First-principles data

## Ru at the Σ13 (510)[001] STGB in fcc Cu, one segregated atom for every 0.98 nm² of boundary
RPBE results
remark: the same calculation in r2SCAN missed its lab check
segregation energy from a substitutional site in bulk Cu (negative if bound) (most stable site): -0.01 eV